hybrid DFT (HSE06) run on C17H13ClN2O (P-1, triclinic) finished: calculated energy gap = 3.23 eV
DFT (r2SCAN) run on RhGa5 (Cmcm, orthorhombic) finished: calculated energy gap = 0.00 eV
hybrid DFT (HSE06) run on K3GdP2 (Ibam) finished: calculated energy gap = 1.73 eV
hybrid DFT (HSE06) run on Ba3AsP (Cmmm, orthorhombic) finished: calculated energy gap = 0.65 eV